Computed values

[DFT (r2SCAN)] Mo-substituted beta-Ga2O3 (C2/m, Ga-site fraction 2.5%, dopant concentration 9.5×10²⁰ cm⁻³), periodic neutral impurity centers, 6 O in the first coordination shell, pristine r2SCAN lattice vectors, non-SOC calculation (remark: not checked against measurements): Mo character at the bottom of the conduction band = 1.4 %, CB edge exchange splitting (minority spin minus majority spin) = 0.009 eV
[LAK on r²SCAN geometries] SnO2:Mo (P42/mnm, 3.12% of Sn sites, [Mo] = 8.6×10²⁰ cm⁻³), periodic dopants in charge state q = 0, undoped lattice parameters from r2SCAN, w/o SOC (remark: not checked against measurements): Mo character at the bottom of the conduction band = 0.6 %, CB edge exchange splitting (minority spin minus majority spin) = 0.008 eV
[HSE06 on r²SCAN geometries] β-Ga2O3 (C2/m) with Mo on 8.33% of the Ga sites (3.2×10²¹ cm⁻³), periodic array of neutral dopants, site beside 6 O, at the undoped r2SCAN lattice, no spin-orbit coupling (remark: not checked against measurements): Mo character at the bottom of the conduction band = 1.9 %, CB edge exchange splitting (minority spin minus majority spin) = 0.035 eV